First-principles data

IrCoSi (space group P4/nmm); DFT (PBEsol) (remark: doubtful); elastic constant C33 501.4 GPa; Poisson's ratio (Hill average) 0.355; longitudinal speed of sound in a polycrystal 5.546 km/s
MgNiN (space group P4/mmm); DFT (PBEsol); elastic constant C33 609.1 GPa; elastic constant C44 48.60 GPa; Poisson's ratio (Hill average) 0.275; longitudinal speed of sound in a polycrystal 7.126 km/s; transverse speed of sound in a polycrystal 3.970 km/s; elastic Debye temperature 585.3 K
trigonal Ir2Ga2Sn (space group P-3m1); HSE06 hybrid DFT; elastic constant C33 283.6 GPa; elastic constant C44 36.66 GPa; Poisson's ratio (Hill average) 0.365; longitudinal speed of sound in a polycrystal 4.400 km/s; transverse speed of sound in a polycrystal 2.026 km/s; elastic Debye temperature 263.7 K
rhombohedral CdSiCl6 (space group R-3); HSE06 hybrid DFT; elastic constant C33 69.89 GPa; elastic constant C44 16.63 GPa; Poisson's ratio (Hill average) 0.274; longitudinal speed of sound in a polycrystal 3.945 km/s; transverse speed of sound in a polycrystal 2.202 km/s; elastic Debye temperature 257.9 K
tetragonal NbAgSi2 (space group P4/nmm); HSE03+SOC; elastic constant C33 228.9 GPa; elastic constant C44 81.79 GPa; Poisson's ratio (Hill average) 0.292; longitudinal speed of sound in a polycrystal 6.099 km/s; transverse speed of sound in a polycrystal 3.308 km/s; elastic Debye temperature 440.8 K
InScB2N4 (space group I-42m); DFT (PBEsol); elastic constant C33 467.8 GPa; elastic constant C44 21.96 GPa; Poisson's ratio (Hill average) 0.377; longitudinal speed of sound in a polycrystal 7.619 km/s; transverse speed of sound in a polycrystal 3.385 km/s; elastic Debye temperature 534.8 K
Mg2Cd3Te5 (space group I-4m2); DFT (PBEsol); elastic constant C33 48.57 GPa; elastic constant C44 17.91 GPa; Poisson's ratio (Hill average) 0.350; longitudinal speed of sound in a polycrystal 3.349 km/s; transverse speed of sound in a polycrystal 1.607 km/s; elastic Debye temperature 166.3 K
LiBa2CuAs2 (space group P-6m2); N12; elastic constant C33 69.23 GPa; elastic constant C44 31.78 GPa; Poisson's ratio (Hill average) 0.217; longitudinal speed of sound in a polycrystal 3.963 km/s; transverse speed of sound in a polycrystal 2.383 km/s; elastic Debye temperature 267.5 K